Formula, Case, Method, Remark, Adsorption energy before reaction (negative if bound) [eV]
amorphous HfF4, "ligand transfer F* + AlCl(CH3)2 → Cl* + AlF(CH3)2, which hands Cl to a top Hf atom (originally bonded to 6 F), 1.39 nm² cell", ωB97M-V//r²SCAN+rVV10, not checked against measurements; a ligand has nearly transferred in the adsorbed state; one site of one small amorphous model, -1.83